Computed values

Within transition-state theory on rev-vdW-DF2//r2SCAN+rVV10 (no better than guessing on published processes), the initial uptake of MoF6 with no inhibitor on bare Mo(110) versus aminated monoclinic HfO2(001), with 3.8 bridging NH2 and 3.8 bridging OH per nm² (precursor at 10 Pa) (remark: this method missed its lab check on sticking probabilities; first steps on ideal surfaces, not a film's selectivity; the limits are for a further step that takes 1 s or no time; the slab has a lower form; this approach missed its lab check on selectivity; uptake on Mo(110) may be too high) is found to have a lower limit of log10 of the uptake rate on Mo(110) over that on nitrided HfO2 (250 °C) of 0.2, a lower limit of log10 of the uptake rate on Mo(110) over that on nitrided HfO2 (400 °C) of 0.9, a lower limit of log10 of the uptake rate on Mo(110) over that on nitrided HfO2 (550 °C) of 1.6, a upper limit of log10 of the uptake rate on Mo(110) over that on nitrided HfO2 (250 °C) of 2.0, a upper limit of log10 of the uptake rate on Mo(110) over that on nitrided HfO2 (400 °C) of 3.5 and a upper limit of log10 of the uptake rate on Mo(110) over that on nitrided HfO2 (550 °C) of 3.6.